RPBE//rev-vdW-DF2 predicts that the reaction CH3C(C)CH* + O* → CH2C(C)CH* + OH* on the Ru(10-15) surface (remark: not checked against measurements) has a reaction energy (each species adsorbed separately) of 0.73 eV.